hexagonal ZnWN2 in P63/mmc, -1.5% biaxial strain in the (10-10) plane by MGGAC => computed minimum vertical band gap 1.991 eV
HP3-SiS2, +1.6% biaxial strain in the (110) plane by M06 => computed minimum vertical band gap 5.111 eV
Sr4SSe3 in P4/mmm by HSE06 hybrid DFT => computed minimum vertical band gap 3.152 eV
orthorhombic La2Y2O4TeSe in Amm2, +2% biaxial strain in the (001) plane by r2SCAN+SOC => computed minimum vertical band gap 2.342 eV